Simulation summary

MS1 predicts that the (100) facet of VOF (vanadium(III) oxyfluoride) [Pnma, orthorhombic] (10.5 Å thick) has an electron affinity of 3.48 eV.
DFT (LDA) gives InSn [Pmmn] (remark: doubtful: it includes the strain energy of another functional's geometry) a formation energy from the elements of 0.08 eV per atom.
DFT-PBEsol gives ZrNb5Ir2 [P-4m2, tetragonal] a cell volume per atom of 17.0 A^3/atom.
rev-vdW-DF2 gives sodium replacing rubidium (Na_Rb) in Cs3RbK2Bi2 [P3m1, trigonal] (1 in every 4 substituted) (remark: doubtful: it includes the strain energy of another functional's geometry) a substitution energy E_sub of 0.35 eV.